Within r²SCAN, CsHgBeF6 (space group C2) is found to have a zz component of the Hg electric-field-gradient tensor in its principal axis system of -10.2 ×10²¹ V/m² and an EFG asymmetry parameter η at the Hg site of 0.33. Within r²SCAN, Y5Ru2Au (space group I4/mcm) is found to have a zz component of the Au electric-field-gradient tensor in its principal axis system of -6.51 ×10²¹ V/m² and an EFG asymmetry parameter η at the Au site of 0.00.